Computed values

Calculations on intermetallic SrCu (space group P6<sub>3</sub>/mmc) with PBEsol yield a C<sub>33</sub> of 37.07 GPa, a C<sub>44</sub> of 7.70 GPa, a polycrystalline Poisson's ratio ν (Hill average) of 0.292, a polycrystalline longitudinal sound velocity of 3.208 km/s, a speed of sound (shear waves, polycrystal) of 1.738 km/s and a θ<sub>D</sub> from the mean sound velocity of 186.3 K.
With PBEsol, we obtain for the cesium zinc indium chloride CsZnInCl<sub>6</sub> (space group P312) a C<sub>33</sub> of 22.82 GPa, a C<sub>44</sub> of 6.95 GPa, a polycrystalline Poisson's ratio ν (Hill average) of 0.328, a polycrystalline longitudinal sound velocity of 3.065 km/s, a speed of sound (shear waves, polycrystal) of 1.552 km/s and a θ<sub>D</sub> from the mean sound velocity of 165.2 K.
With r2SCAN, we obtain for PrSeCl (space group P4/nmm) a C<sub>33</sub> of 133.3 GPa, a C<sub>44</sub> of 16.04 GPa, a maximum site-projected spin moment of 1.885 Bohr magnetons, a polycrystalline Poisson's ratio ν (Hill average) of 0.338, a polycrystalline longitudinal sound velocity of 4.119 km/s and a speed of sound (shear waves, polycrystal) of 2.037 km/s.
Calculations on intermetallic W<sub>4</sub>Mo<sub>3</sub> (space group R-3m) with HSE06 yield a C<sub>33</sub> of 503.4 GPa, a C<sub>44</sub> of 179.6 GPa, a polycrystalline Poisson's ratio ν (Hill average) of 0.279, a polycrystalline longitudinal sound velocity of 5.845 km/s, a speed of sound (shear waves, polycrystal) of 3.234 km/s and a θ<sub>D</sub> from the mean sound velocity of 428.8 K.
With r2SCAN, we obtain for HfZr7C4N (space group R3m) a C<sub>33</sub> of 295.6 GPa, a C<sub>44</sub> of 80.83 GPa, a polycrystalline Poisson's ratio ν (Hill average) of 0.242, a polycrystalline longitudinal sound velocity of 6.489 km/s, a speed of sound (shear waves, polycrystal) of 3.784 km/s and a θ<sub>D</sub> from the mean sound velocity of 498.8 K.
With PBEsol, we obtain for intermetallic HgScAu (space group P-62m) a C<sub>33</sub> of 96.46 GPa, a C<sub>44</sub> of 37.69 GPa, a polycrystalline Poisson's ratio ν (Hill average) of 0.364, a polycrystalline longitudinal sound velocity of 3.404 km/s, a speed of sound (shear waves, polycrystal) of 1.575 km/s and a θ<sub>D</sub> from the mean sound velocity of 196.1 K.
Calculations on intermetallic Ti<sub>4</sub>Mn (space group I4/m) with PBEsol yield a C<sub>33</sub> of 269.9 GPa, a C<sub>44</sub> of 38.82 GPa, a polycrystalline Poisson's ratio ν (Hill average) of 0.334, a polycrystalline longitudinal sound velocity of 6.078 km/s, a speed of sound (shear waves, polycrystal) of 3.035 km/s and a θ<sub>D</sub> from the mean sound velocity of 410.4 K.
Calculations on SbIr<sub>7</sub> (space group Fm-3m) with r2SCAN yield a C<sub>33</sub> of 511.6 GPa, a C<sub>44</sub> of 209.3 GPa, a highest phonon frequency at q = 0 for the cell used in the calculation of 202.5 1/cm, a polycrystalline Poisson's ratio ν (Hill average) of 0.271, a polycrystalline longitudinal sound velocity of 5.241 km/s and a speed of sound (shear waves, polycrystal) of 2.937 km/s.
Calculations on the scandium palladium telluride ScPd<sub>6</sub>Te (space group P4/mmm) with r2SCAN yield a C<sub>33</sub> of 195.0 GPa, a C<sub>44</sub> of 53.78 GPa, a polycrystalline Poisson's ratio ν (Hill average) of 0.349, a polycrystalline longitudinal sound velocity of 4.580 km/s, a speed of sound (shear waves, polycrystal) of 2.205 km/s and a θ<sub>D</sub> from the mean sound velocity of 291.7 K.
With PBEsol, we obtain for Ba<sub>4</sub>SbAsBr<sub>2</sub> (space group I-4m2) a C<sub>33</sub> of 45.29 GPa, a C<sub>44</sub> of 10.08 GPa, a polycrystalline Poisson's ratio ν (Hill average) of 0.252, a polycrystalline longitudinal sound velocity of 3.144 km/s, a speed of sound (shear waves, polycrystal) of 1.810 km/s and a θ<sub>D</sub> from the mean sound velocity of 176.8 K.
With PBEsol, we obtain for the lanthanum manganese iridium phosphide La<sub>2</sub>MnIr<sub>3</sub>P<sub>4</sub> (space group P-4m2) a C<sub>33</sub> of 282.3 GPa, a C<sub>44</sub> of 93.03 GPa, a polycrystalline Poisson's ratio ν (Hill average) of 0.293, a polycrystalline longitudinal sound velocity of 5.321 km/s, a speed of sound (shear waves, polycrystal) of 2.879 km/s and a θ<sub>D</sub> from the mean sound velocity of 376.8 K.
Calculations on Hf3Ti3CoSeS (space group P-6) with r2SCAN yield a C<sub>33</sub> of 249.9 GPa, a C<sub>44</sub> of 104.0 GPa, a polycrystalline Poisson's ratio ν (Hill average) of 0.263, a polycrystalline longitudinal sound velocity of 5.260 km/s, a speed of sound (shear waves, polycrystal) of 2.984 km/s and a θ<sub>D</sub> from the mean sound velocity of 389.4 K.
Calculations on LaZrSbO<sub>6</sub> (space group P312) with PBEsol yield a C<sub>33</sub> of 145.1 GPa, a C<sub>44</sub> of 57.05 GPa, a polycrystalline Poisson's ratio ν (Hill average) of 0.325, a polycrystalline longitudinal sound velocity of 5.983 km/s, a speed of sound (shear waves, polycrystal) of 3.047 km/s and a θ<sub>D</sub> from the mean sound velocity of 418.1 K.
Calculations on intermetallic Ta<sub>2</sub>Nb<sub>3</sub> (space group I4/mmm) (on the lattice of Ta2Mo3) with HSE06 yield a C<sub>33</sub> of 383.4 GPa, a C<sub>44</sub> of 51.03 GPa, a polycrystalline Poisson's ratio ν (Hill average) of 0.393, a polycrystalline longitudinal sound velocity of 5.174 km/s, a speed of sound (shear waves, polycrystal) of 2.172 km/s and a θ<sub>D</sub> from the mean sound velocity of 288.4 K. Measurements on unstrained Nb0.6Ta0.4 (alloy, Im-3m) find a Debye temperature of 260 K.
With HSE06, we obtain for intermetallic LaYNi<sub>4</sub>Ga<sub>2</sub> (space group P-6m2) a C<sub>33</sub> of 125.3 GPa, a C<sub>44</sub> of 24.06 GPa, a polycrystalline Poisson's ratio ν (Hill average) of 0.328, a polycrystalline longitudinal sound velocity of 4.430 km/s, a speed of sound (shear waves, polycrystal) of 2.240 km/s and a θ<sub>D</sub> from the mean sound velocity of 289.7 K.
Calculations on BaMgAg<sub>2</sub>Nb<sub>2</sub>O<sub>8</sub> (space group P-3) with r2SCAN yield a C<sub>33</sub> of 134.3 GPa, a C<sub>44</sub> of 30.34 GPa, a polycrystalline Poisson's ratio ν (Hill average) of 0.337, a polycrystalline longitudinal sound velocity of 4.869 km/s, a speed of sound (shear waves, polycrystal) of 2.416 km/s and a θ<sub>D</sub> from the mean sound velocity of 330.2 K.
With LDA, we obtain for SbCl<sub>3</sub> (space group P-31m) a C<sub>33</sub> of 20.26 GPa, a C<sub>44</sub> of 4.60 GPa and a polycrystalline Poisson's ratio ν (Hill average) of 0.313.
With HSE06, we obtain for SrTlO<sub>6</sub>I (space group P312) a C<sub>33</sub> of 88.38 GPa, a C<sub>44</sub> of 33.87 GPa, a polycrystalline Poisson's ratio ν (Hill average) of 0.311, a polycrystalline longitudinal sound velocity of 4.638 km/s, a speed of sound (shear waves, polycrystal) of 2.430 km/s and a θ<sub>D</sub> from the mean sound velocity of 326.1 K.
With PBEsol, we obtain for intermetallic Hf<sub>2</sub>CoCu<sub>3</sub>Al<sub>2</sub> (space group P3m1) a C<sub>33</sub> of 262.6 GPa, a C<sub>44</sub> of 69.69 GPa, a polycrystalline Poisson's ratio ν (Hill average) of 0.287, a polycrystalline longitudinal sound velocity of 5.185 km/s, a speed of sound (shear waves, polycrystal) of 2.833 km/s and a θ<sub>D</sub> from the mean sound velocity of 385.2 K.
Calculations on Cs<sub>2</sub>CdGeO<sub>4</sub> (space group I-4) with r2SCAN yield a C<sub>33</sub> of 52.85 GPa, a C<sub>44</sub> of 22.61 GPa, a polycrystalline Poisson's ratio ν (Hill average) of 0.350, a polycrystalline longitudinal sound velocity of 3.812 km/s, a speed of sound (shear waves, polycrystal) of 1.831 km/s and a θ<sub>D</sub> from the mean sound velocity of 227.0 K.
Calculations on the yttrium selenide Y<sub>2</sub>Se<sub>3</sub> (space group P-3m1) with sX-LDA yield a C<sub>33</sub> of 75.89 GPa, a C<sub>44</sub> of 40.77 GPa, a polycrystalline Poisson's ratio ν (Hill average) of 0.396, a polycrystalline longitudinal sound velocity of 4.010 km/s, a speed of sound (shear waves, polycrystal) of 1.666 km/s and a θ<sub>D</sub> from the mean sound velocity of 190.6 K.
Calculations on ScAl3S4F4 (space group P3m1) with HSE06+D3 yield a C<sub>33</sub> of 18.56 GPa, a C<sub>44</sub> of 7.72 GPa and a polycrystalline Poisson's ratio ν (Hill average) of 0.293.
With r2SCAN, we obtain for Cs<sub>4</sub>RbAuO<sub>2</sub>Te (space group P4/mmm) (on the lattice of Cs4RbAuO2Se) a C<sub>33</sub> of 55.04 GPa, a C<sub>44</sub> of 6.32 GPa, a polycrystalline Poisson's ratio ν (Hill average) of 0.332, a polycrystalline longitudinal sound velocity of 2.735 km/s, a speed of sound (shear waves, polycrystal) of 1.371 km/s and a θ<sub>D</sub> from the mean sound velocity of 137.8 K.
Calculations on the sodium tin molybdenum nitride Na<sub>2</sub>SnMoN<sub>4</sub> (space group I-4) with PBEsol yield a C<sub>33</sub> of 86.03 GPa, a C<sub>44</sub> of 45.15 GPa, a polycrystalline Poisson's ratio ν (Hill average) of 0.297, a polycrystalline longitudinal sound velocity of 5.151 km/s, a speed of sound (shear waves, polycrystal) of 2.767 km/s and a θ<sub>D</sub> from the mean sound velocity of 369.4 K.
Calculations on NbMoSi<sub>2</sub>C<sub>4</sub> (space group P3m1) with r2SCAN yield a C<sub>33</sub> of 391.4 GPa, a C<sub>44</sub> of 56.52 GPa, a polycrystalline Poisson's ratio ν (Hill average) of 0.315, a polycrystalline longitudinal sound velocity of 8.043 km/s, a speed of sound (shear waves, polycrystal) of 4.181 km/s and a θ<sub>D</sub> from the mean sound velocity of 608.8 K.
Calculations on intermetallic Ti<sub>2</sub>TaMoNi<sub>2</sub> (space group P4mm) with PBEsol yield a C<sub>33</sub> of 311.1 GPa, a C<sub>44</sub> of 14.96 GPa, a polycrystalline Poisson's ratio ν (Hill average) of 0.411, a polycrystalline longitudinal sound velocity of 4.901 km/s, a speed of sound (shear waves, polycrystal) of 1.905 km/s and a θ<sub>D</sub> from the mean sound velocity of 265.7 K.
Calculations on B<sub>6</sub>P<sub>3</sub>BiSb<sub>2</sub> (space group P3m1) with PBEsol yield a C<sub>33</sub> of 305.2 GPa, a C<sub>44</sub> of 86.67 GPa, a polycrystalline Poisson's ratio ν (Hill average) of 0.194, a polycrystalline longitudinal sound velocity of 6.651 km/s, a speed of sound (shear waves, polycrystal) of 4.098 km/s and a θ<sub>D</sub> from the mean sound velocity of 545.6 K.
With HSE06, we obtain for BiInCl6 (space group R-3) a C<sub>33</sub> of 44.34 GPa, a C<sub>44</sub> of 21.05 GPa, a polycrystalline Poisson's ratio ν (Hill average) of 0.213, a polycrystalline longitudinal sound velocity of 3.106 km/s, a speed of sound (shear waves, polycrystal) of 1.877 km/s and a θ<sub>D</sub> from the mean sound velocity of 204.2 K.
With PBEsol, we obtain for CdH<sub>12</sub>TeO<sub>9</sub> (space group R3) a C<sub>33</sub> of 56.90 GPa, a C<sub>44</sub> of 11.10 GPa, a polycrystalline Poisson's ratio ν (Hill average) of 0.324, a polycrystalline longitudinal sound velocity of 4.395 km/s, a speed of sound (shear waves, polycrystal) of 2.244 km/s and a θ<sub>D</sub> from the mean sound velocity of 358.2 K.
Calculations on MgCoGa (space group P4/nmm) with PBEsol yield a C<sub>33</sub> of 139.4 GPa, a C<sub>44</sub> of 22.87 GPa, a polycrystalline Poisson's ratio ν (Hill average) of 0.312, a polycrystalline longitudinal sound velocity of 4.852 km/s, a speed of sound (shear waves, polycrystal) of 2.537 km/s and a θ<sub>D</sub> from the mean sound velocity of 339.1 K.
With r2SCAN, we obtain for the hafnium titanium nickel germanide HfTiNi<sub>2</sub>Ge<sub>4</sub> (space group P4mm) a C<sub>33</sub> of 192.7 GPa, a C<sub>44</sub> of 92.09 GPa, a polycrystalline Poisson's ratio ν (Hill average) of 0.266, a polycrystalline longitudinal sound velocity of 5.157 km/s, a speed of sound (shear waves, polycrystal) of 2.911 km/s and a θ<sub>D</sub> from the mean sound velocity of 389.7 K.
Calculations on CdSiF<sub>6</sub> (space group R-3) with PBEsol yield a C<sub>33</sub> of 66.29 GPa, a C<sub>44</sub> of 36.89 GPa, a polycrystalline Poisson's ratio ν (Hill average) of 0.167, a polycrystalline longitudinal sound velocity of 3.594 km/s, a speed of sound (shear waves, polycrystal) of 2.273 km/s and a θ<sub>D</sub> from the mean sound velocity of 320.6 K.